trigonal ordered In0.875Ga0.125Se0.5S0.5 (space group P3m1), under an applied pressure of 2 GPa / HSE06+D3 / calculated bandgap 1.41 eV